Q: What does r²SCAN+rVV10 give for lone lead atom on a free-standing one-layer GaS membrane with one missing S atom in the top face (as adsorbed, bottom-side approach)?
A: The Bader charge of Pb is 0.65 e, the Hirshfeld moment of Pb is 0.78 μB, the net spin moment is 0.0 μB and the shortest Pb-S distance is 2.77 Å.

Task: estimate the r2SCAN result for amorphous Si3N4 with one added Pb atom (q = 0, mean over supercells) (remark: a learned potential made the glass).
Answer: Bader charge of Pb (at the transition state of migration) 1.07 e